DFT results

With r2SCAN+rVV10 with HSE06 band edges, we obtain for the orthorhombic CsS (011)/trigonal CaMg2Sb2 (0001) heterointerface a VBO (CsS relative to CaMg2Sb2) of -1.22 eV and a CBO (CsS relative to CaMg2Sb2) of 0.31 eV.
With r2SCAN+rVV10 with HSE06 band edges, we obtain for the cubic NaCl (100)/cubic PbSe (100) heterointerface a VBO (NaCl relative to PbSe) of -3.36 eV.
Calculations on the tetragonal AgGaS2 (110)/tetragonal AgAlS2 (110) heterointerface, lattice match 2 with r2SCAN+rVV10 (remark: not checked against measurements) yield a VBO (AgGaS2 relative to AgAlS2) of 0.28 eV and a CBO (AgGaS2 relative to AgAlS2) of -0.66 eV.
Calculations on the tetragonal Zr3GeO8 (001)/orthorhombic Ba2ZnSb2 (010) heterointerface with r2SCAN+rVV10 with HSE06 band edges yield a VBO (Zr3GeO8 relative to Ba2ZnSb2) of -4.54 eV and a CBO (Zr3GeO8 relative to Ba2ZnSb2) of 0.56 eV.
Calculations on the hexagonal MoS2 (0001)/mullite-type Bi2Al4O9 (010) heterointerface with r2SCAN+rVV10 with HSE06 band edges yield a VBO (MoS2 relative to Bi2Al4O9) of 0.76 eV and a CBO (MoS2 relative to Bi2Al4O9) of -1.65 eV.
With r2SCAN+rVV10 with HSE06 band edges, we obtain for the tetragonal Ba2PbO4 (001)/rhombohedral KPrS2 (10-14) heterointerface (remark: 4f levels left out) a VBO (Ba2PbO4 relative to KPrS2) of -1.33 eV and a CBO (Ba2PbO4 relative to KPrS2) of -1.99 eV.
Calculations on F-43m GaP(100) on Pnma Sb2Se3(100) with r2SCAN+rVV10 with HSE06 band edges yield a VBO (GaP relative to Sb2Se3) of -0.41 eV and a CBO (GaP relative to Sb2Se3) of 0.46 eV.
Calculations on P-3m1 CaZn2P2(0001) on Fm-3m ZrO2(111) with r2SCAN+rVV10 with HSE06 band edges yield a VBO (CaZn2P2 relative to ZrO2) of 3.69 eV and a CBO (CaZn2P2 relative to ZrO2) of 0.19 eV.
Calculations on the chalcopyrite MgGeAs2 (110)/tetragonal CdGeAs2 (110) heterointerface with HSE06 (remark: not checked against measurements) yield a VBO (MgGeAs2 relative to CdGeAs2) of -0.35 eV and a CBO (MgGeAs2 relative to CdGeAs2) of 0.72 eV.
With r2SCAN+rVV10, we obtain for the chalcopyrite MgGeAs2 (110)/tetragonal AlInP2 (112) [zincblende (110)] heterointerface, lattice match 2 (remark: not checked against measurements) a VBO (MgGeAs2 relative to AlInP2) of 0.28 eV and a CBO (MgGeAs2 relative to AlInP2) of -0.31 eV.
With r2SCAN+rVV10 with HSE06 band edges, we obtain for the pyrochlore Gd2Ti2O7 (110)/orthorhombic BaMgF4 (010) heterointerface (remark: 4f levels left out) a VBO (Gd2Ti2O7 relative to BaMgF4) of 2.48 eV and a CBO (Gd2Ti2O7 relative to BaMgF4) of -2.49 eV.
Calculations on the orthorhombic Cu2CdGeS4 (110)/cubic BaS (100) heterointerface with r2SCAN+rVV10 with HSE06 band edges yield a VBO (Cu2CdGeS4 relative to BaS) of 0.52 eV and a CBO (Cu2CdGeS4 relative to BaS) of -0.84 eV.
Calculations on the tetragonal InGaAs2 (112) [zincblende (110)]/tetragonal AlInAs2 (112) [zincblende (110)] heterointerface, lattice match 2 with r2SCAN+rVV10 with HSE06 band edges (remark: not checked against measurements) yield a VBO (InGaAs2 relative to AlInAs2) of 0.30 eV and a CBO (InGaAs2 relative to AlInAs2) of -0.54 eV.
Calculations on the tetragonal CuAlS2 (110)/trigonal BaMg2As2 (0001) heterointerface with r2SCAN+rVV10 with HSE06 band edges yield a VBO (CuAlS2 relative to BaMg2As2) of -0.41 eV and a CBO (CuAlS2 relative to BaMg2As2) of 1.15 eV.
With r2SCAN+rVV10 with HSE06 band edges, we obtain for the orthorhombic Sr2PdO3 (001)/rhombohedral Ba2NF (0001) heterointerface a VBO (Sr2PdO3 relative to Ba2NF) of -1.03 eV and a CBO (Sr2PdO3 relative to Ba2NF) of -0.84 eV.
With r2SCAN+rVV10 with dielectric-dependent hybrid r2SCAN band edges, we obtain for the cubic InP (110)/tetragonal InGaAs2 (100) [zincblende (110)] heterointerface, lattice match 3 (remark: this method missed its lab check) a VBO (InP relative to InGaAs2) of -0.53 eV and a CBO (InP relative to InGaAs2) of 0.42 eV.
Calculations on the rhombohedral LaAlO3 (10-14)/tetragonal InGaSb2 (100) [zincblende (110)] heterointerface with r2SCAN+rVV10 with HSE06 band edges yield a VBO (LaAlO3 relative to InGaSb2) of -3.82 eV and a CBO (LaAlO3 relative to InGaSb2) of 1.31 eV.
Calculations on the tetragonal CuGaSe2 (110)/tetragonal Ga2AsP (100) [zincblende (110)] heterointerface with r2SCAN+rVV10 with dielectric-dependent hybrid r2SCAN band edges (remark: not checked against measurements) yield a VBO (CuGaSe2 relative to Ga2AsP) of -0.01 eV and a CBO (CuGaSe2 relative to Ga2AsP) of -0.54 eV.
Calculations on the rock-salt LiI (100)/cubic InAs (100) heterointerface with r2SCAN+rVV10 with HSE06 band edges yield a VBO (LiI relative to InAs) of -1.70 eV and a CBO (LiI relative to InAs) of 2.97 eV.
Calculations on the chalcopyrite ZnSnSb2 (110)/chalcopyrite AgInTe2 (110) heterointerface with r2SCAN+rVV10 with HSE06 band edges (remark: not checked against measurements) yield a VBO (ZnSnSb2 relative to AgInTe2) of 0.51 eV and a CBO (ZnSnSb2 relative to AgInTe2) of 0.07 eV.
Calculations on the monoclinic Y2GeO5 (10-1)/orthorhombic Ag3PS4 (100) heterointerface with r2SCAN+rVV10 with HSE06 band edges yield a VBO (Y2GeO5 relative to Ag3PS4) of -2.15 eV and a CBO (Y2GeO5 relative to Ag3PS4) of 1.42 eV.
Calculations on the rhombohedral CuGaO2 (01-12)/hexagonal BN (0001) heterointerface with r2SCAN+rVV10 with HSE06 band edges yield a VBO (CuGaO2 relative to BN) of 1.08 eV and a CBO (CuGaO2 relative to BN) of -2.00 eV.
With r2SCAN+rVV10, we obtain for the chalcopyrite CuInTe2 (001)/tetragonal CdSnAs2 (100) heterointerface, lattice match 2 (remark: not checked against measurements) a VBO (CuInTe2 relative to CdSnAs2) of 0.70 eV and a CBO (CuInTe2 relative to CdSnAs2) of 0.99 eV.
Calculations on the hexagonal WSe2 (0001)/hexagonal MoS2 (0001) heterointerface with r2SCAN+rVV10 with HSE06 band edges yield a VBO (WSe2 relative to MoS2) of 0.63 eV and a CBO (WSe2 relative to MoS2) of 0.60 eV. As measured, the interface of WSe2 with MoS2 has a valence band offset of 0.83 eV (in size, atomically thin van der Waals heterostructure, micro-beam XPS and STM/STS) and a conduction band offset of 0.76 eV (in size, atomically thin van der Waals heterostructure, micro-beam XPS and STM/STS).
Calculations on I41/amd GdVO4(110) on I-42d MgSiAs2(100) with r2SCAN+rVV10 with HSE06 band edges (remark: 4f levels left out) yield a VBO (GdVO4 relative to MgSiAs2) of -3.86 eV and a CBO (GdVO4 relative to MgSiAs2) of -1.16 eV.
Calculations on Fd-3m ZnAl2S4(111) on R-3m KTbS2(0001) with r2SCAN+rVV10 with HSE06 band edges (remark: 4f levels left out) yield a VBO (ZnAl2S4 relative to KTbS2) of -0.55 eV and a CBO (ZnAl2S4 relative to KTbS2) of -0.27 eV.
With r2SCAN+rVV10 with HSE06 band edges, we obtain for the monoclinic Ga2O3 (100)/tetragonal KN3 (001) heterointerface a VBO (Ga2O3 relative to KN3) of -0.31 eV and a CBO (Ga2O3 relative to KN3) of -1.66 eV.
Calculations on the chalcopyrite AgInTe2 (110)/tetragonal InGaSb2 (100) [zincblende (110)] heterointerface with r2SCAN+rVV10 with HSE06 band edges (remark: not checked against measurements) yield a VBO (AgInTe2 relative to InGaSb2) of -0.55 eV and a CBO (AgInTe2 relative to InGaSb2) of 0.14 eV.
With r2SCAN+rVV10 with HSE06 band edges, we obtain for the trigonal HfS2 (0001)/cubic GaSb (110) heterointerface a VBO (HfS2 relative to GaSb) of -1.39 eV and a CBO (HfS2 relative to GaSb) of -0.16 eV.
With r2SCAN+rVV10, we obtain for the tetragonal HgCdTe2 (100) [zincblende (110)]/tetragonal InGaSb2 (100) [zincblende (110)] heterointerface, lattice match 3 (remark: not checked against measurements) a VBO (HgCdTe2 relative to InGaSb2) of -0.51 eV and a CBO (HgCdTe2 relative to InGaSb2) of -0.31 eV.
With r2SCAN+rVV10, we obtain for the cubic GaN (100)/cubic BP (100) heterointerface, lattice match 2 a VBO (GaN relative to BP) of -1.86 eV.
Calculations on the cubic antiperovskite Ca3PN (100)/tetragonal TeO2 (101) heterointerface with r2SCAN+rVV10 with HSE06 band edges yield a VBO (Ca3PN relative to TeO2) of 3.29 eV and a CBO (Ca3PN relative to TeO2) of 0.78 eV.